zinc-blende Si0.5Ge0.5 in No. 216, Si self-interstitial, an ordered alloy, charge +1, spin 1/2, about C1 symmetry, nucleus: Si with 4 Ge at 2.39 to 2.41 Å, 3.29 Å from the atom with the most spin
functional: HSE
remark: this charge is never the stable one; sensitive to the k-mesh; the isotropic part lacks core polarization
smallest-magnitude principal value of the ²⁹Si hyperfine tensor: -18.8 MHz
²⁹Si A-tensor principal component of second-largest magnitude: -19.6 MHz
²⁹Si principal hyperfine coupling constant of largest magnitude: -19.7 MHz

silicon, substitutional Mg impurity, charge -1, spin 1/2, about C3v symmetry, nucleus: Si with 4 Si at 2.32 to 2.36 Å, 2.32 Å from the atom with the most spin, mean of 3 alike
functional: HSE
remark: rough, as it's sensitive to the k-mesh; the isotropic part lacks core polarization
smallest-magnitude principal value of the ²⁹Si hyperfine tensor: 1.27 MHz
²⁹Si A-tensor principal component of second-largest magnitude: 7.41 MHz
²⁹Si principal hyperfine coupling constant of largest magnitude: 8.97 MHz

β-Si3N4 in P63/m, interstitial N, charge 0, spin 1/2, about Cs symmetry, nucleus: Si with 4 N at 1.70 to 1.71 Å, 2.81 Å from the atom with the most spin
functional: HSE
remark: the isotropic part lacks core polarization
smallest-magnitude principal value of the ²⁹Si hyperfine tensor: 17.9 MHz
²⁹Si A-tensor principal component of second-largest magnitude: 18.3 MHz
²⁹Si principal hyperfine coupling constant of largest magnitude: 19.0 MHz

aluminum nitride, Si at the N position, charge +2, spin 3/2, about C3v symmetry, nucleus: Si with 4 Al at 2.39 to 2.42 Å, part of the defect and with the most spin
functional: HSE
remark: the isotropic part lacks core polarization
smallest-magnitude principal value of the ²⁹Si hyperfine tensor: -27.7 MHz
²⁹Si A-tensor principal component of second-largest magnitude: -29.6 MHz
²⁹Si principal hyperfine coupling constant of largest magnitude: -29.6 MHz

sinoite (disilicon dinitride oxide), Si vacancy neighboring F at the O position, charge -2, spin 1/2, about C1 symmetry, nucleus: Si with 1 O at 1.63 Å and 3 N at 1.68 to 1.76 Å, 1.68 Å from the atom with the most spin, mean of 2 alike
functional: HSE
remark: the isotropic part lacks core polarization
smallest-magnitude principal value of the ²⁹Si hyperfine tensor: 26.9 MHz
²⁹Si A-tensor principal component of second-largest magnitude: 33.9 MHz
²⁹Si principal hyperfine coupling constant of largest magnitude: 34.8 MHz

α-quartz silica, P at the Si position, charge 0, spin 1/2, about C2 symmetry, nucleus: Si with 4 O at 1.61 to 1.62 Å, 3.02 Å from the atom with the most spin, mean of 2 alike
functional: HSE
remark: this charge is never the stable one; the isotropic part lacks core polarization
smallest-magnitude principal value of the ²⁹Si hyperfine tensor: 0.93 MHz
²⁹Si A-tensor principal component of second-largest magnitude: 3.81 MHz
²⁹Si principal hyperfine coupling constant of largest magnitude: 4.57 MHz

monoclinic ZrO2 in P21/c, Si on Zr's site, charge -1, spin 1/2, about C1 symmetry, nucleus: Si with 3 O at 1.66 to 1.69 Å, part of the defect and with the most spin
functional: HSE
remark: the isotropic part lacks core polarization
smallest-magnitude principal value of the ²⁹Si hyperfine tensor: -1579 MHz
²⁹Si A-tensor principal component of second-largest magnitude: -1580 MHz
²⁹Si principal hyperfine coupling constant of largest magnitude: -1761 MHz

monoclinic IGZO in No. 10, Zn vacancy neighboring Si at the Ga position, Ga and Zn ordered in rows, charge 0, spin 1/2, about C1 symmetry, nucleus: Si with 4 O at 1.62 to 1.68 Å, part of the defect, 5.26 Å from the atom with the most spin
functional: HSE
remark: this charge is never the stable one; the isotropic part lacks core polarization
smallest-magnitude principal value of the ²⁹Si hyperfine tensor: 0.13 MHz
²⁹Si A-tensor principal component of second-largest magnitude: 0.16 MHz
²⁹Si principal hyperfine coupling constant of largest magnitude: -0.20 MHz

4H-silicon carbide, Si vacancy, 4H polytype, charge -1, spin 3/2, on the hexagonal site of Si, about C3v symmetry, nucleus: Si with 4 C at 1.88 to 1.89 Å, 4.74 Å from the atom with the most spin, mean of 3 alike
functional: HSE
remark: the isotropic part lacks core polarization
smallest-magnitude principal value of the ²⁹Si hyperfine tensor: 0.48 MHz
²⁹Si A-tensor principal component of second-largest magnitude: 0.63 MHz
²⁹Si principal hyperfine coupling constant of largest magnitude: 0.71 MHz

HfSiO4 in I41/amd, vacancy of O next to interstitial H, charge -2, spin 1/2, about C1 symmetry, nucleus: Si with 4 O at 1.58 to 1.64 Å, 3.23 Å from the atom with the most spin
functional: HSE
remark: the isotropic part lacks core polarization
smallest-magnitude principal value of the ²⁹Si hyperfine tensor: -12.7 MHz
²⁹Si A-tensor principal component of second-largest magnitude: -13.1 MHz
²⁹Si principal hyperfine coupling constant of largest magnitude: -15.9 MHz